H/Ag(111) with 10.4 H atoms nm⁻² adsorbed on the originally clean surface, 0.86 nm² cell; r2SCAN+rVV10; mean Bader charge before the modification (surface Ag bonded to 2 H of the added atoms): -0.02 e; mean Bader charge after the modification (surface Ag bonded to 2 H of the added atoms): 0.16 e; mean length of the intact back bonds to Ag before the modification (surface Ag bonded to 2 H of the added atoms): 2.881 Å; mean length of the intact back bonds to Ag after the modification (surface Ag bonded to 2 H of the added atoms): 2.891 Å